PBEsol predicts that a single Mo adatom on Si(111), with one H on each top Si atom (including any reaction with the surface) (remark: the same calculation in r2SCAN+rVV10 missed its lab check; it reacts with the surface, and a lower structure may well be missing) has an Eb = E_slab + E_atom − E_slab+atom of 4.39 eV.
r2SCAN+rVV10 predicts that the band of the O-H stretch of weakly hydrogen-bonded OH bonded to Si (2 modes per cell) at the reacting site before the step O-H* + HfCl4 → O-HfCl3* + HCl on α-cristobalite SiO2(101) with a single-silanol density of 4.9 nm⁻² (in-plane cell area of 1.6 nm²) (remark: not checked against measurements) has an IIR per cell (E ⊥ surface) of 36 km/mol.
r2SCAN-D4//PBE0-D3(BJ) gives the gas-phase reaction WH2Cp2 → WCp2 + H2 (remark: not checked against measurements) a heat of reaction, ΔH, at 298 K of 175.6 kJ/mol.
r2SCAN+rVV10 predicts that layered hexagonal (held flat) GaN (clamped to the wurtzite phase's (0001) plane at -1% biaxial strain) has a Bader charge of Ga (average) of 1.71 e and a Bader charge of N (average) of -1.71 e.
rev-vdW-DF2 predicts that Mo(cyclo[CCHCHCHCH])(CH2CHCH2)(CO)2 adsorbed on Mo(321) has a shortest adsorbate-surface Mo-Mo bond length of 2.56 Å, a d_min(C–Mo), adsorbate C to surface Mo of 2.16 Å, a d_min(H–Mo), adsorbate H to surface Mo of 2.14 Å, a d_min(O–Mo), adsorbate O to surface Mo of 2.13 Å, a C–H bond length in the adsorbate of 1.14 Å and a largest C-C bond length inside the adsorbate of 1.51 Å.
PBEsol on r2SCAN+rVV10 geometries gives a vacancy of O at the 180° domain wall on (100) in polar orthorhombic (Pca21) HfO2 (with the tetragonal pattern reversed and the polar layers in register, charge +1, defect at (0.25, 0.75, 0.25) of the non-polar parent's cell, 3-fold O site, one defect per 51 Å² of wall, wall moving with oxygen crossing the cation plane) (remark: not checked against measurements) a domain-wall motion barrier without the defect, for the same wall area of 0.103 eV.
LAK on r2SCAN geometries predicts that an In atom (neighbours O at 2.00, 2.04, 2.23, 2.28, 2.45 and 2.47 Å; nearest metal Ga at 3.30 Å; 5.88 Å from the defect) at an O vacancy holding one H (charge 0; as H on metal; the missing O was bonded to 3 Ga; nearest metals Ga at 1.8 Å, Ga at 1.9 Å, Ga at 2.2 Å, Ga at 3.3 Å and In at 3.9 Å) in amorphous In-Ga oxide (In:Ga = 1:5) (remark: not checked against measurements; a learned potential made the glass; the structure isn't a minimum in HSE06; the isotropic part lacks core polarization; this form is never the stable one in HSE06) has a Fermi contact term for ¹¹⁵In of 66.0 MHz, a smallest-magnitude eigenvalue of the In-115 hyperfine matrix of 64.7 MHz, a ¹¹⁵In HFCC (intermediate-magnitude principal component) of 65.0 MHz and a ¹¹⁵In hyperfine coupling tensor principal component (largest in magnitude) of 68.1 MHz.
HSE06 ΔSCF on r2SCAN+rVV10 geometries predicts that an N atom (bonded to H and 2 C, and to Si of the surface; donating an H bond to N) of intact adsorbed HNMe2 on bare (0001) face of beta-Si3N4 (coverage = 0.67/nm2) (remark: its lab check passed, but had no case like this; the surface is metastable, as it has a lower form) has a N 1s binding energy (referenced to the vacuum level of the adsorbate-free surface, calibrated to one measured line) of 406.32 eV and a N 1s binding energy shift relative to the substrate peak of 3.66 eV.